DFT results

When La3Ni4Cu2 in C2/m is calculated with r2SCAN meta-GGA, the resistivity times mean free path along worst axis is 24.5 ×10⁻¹⁶ Ω m².
When Cu4As in I4/m is calculated with r2SCAN meta-GGA, the resistivity times mean free path along worst axis is 12.3 ×10⁻¹⁶ Ω m².
When Y2Au4ZnGa3 in P-4m2 is calculated with r2SCAN meta-GGA, the resistivity times mean free path along worst axis is 20.9 ×10⁻¹⁶ Ω m².
We ran r2SCAN meta-GGA on Sr2ZnIn in P4/mmm and found that its resistivity times mean free path along worst axis is 38.7 ×10⁻¹⁶ Ω m².
When Ca6RhGa2 in P-62m is calculated with r2SCAN meta-GGA, the resistivity times mean free path along worst axis is 52.2 ×10⁻¹⁶ Ω m².
When YMnCuGe2 in I-4m2 is calculated with r2SCAN meta-GGA, the resistivity times mean free path along worst axis is 22.1 ×10⁻¹⁶ Ω m² and the spin polarisation of current is 50 %.
We ran r2SCAN meta-GGA on Y4CuSe3 in Cmmm and found that its resistivity times mean free path along worst axis is 27.5 ×10⁻¹⁶ Ω m² and its spin polarisation of current is -1 %.
We ran r2SCAN meta-GGA on Sr2YScS4 in P2/m and found that its resistivity times mean free path along worst axis is 24.3 ×10⁻¹⁶ Ω m².